Calculated properties

Compound, Case, Functional, Remark, Isotropic ⁷³Ge hyperfine constant [MHz], Uniaxial part (A∥ − A_iso)/2 of the Ge-73 hyperfine tensor [MHz]
α-Ge, "defect pair of Al on a lattice site and N on a lattice site, at the measured lattice, charge -1, spin 1/2, about Cs symmetry, nucleus: Ge with 4 Ge at 2.45 Å, 4.05 Å from the atom with the most spin, mean of 2 alike", PBEsol on HSE06 geometries, this charge is never the stable one; the isotropic part lacks core polarization, -11.4, -1.63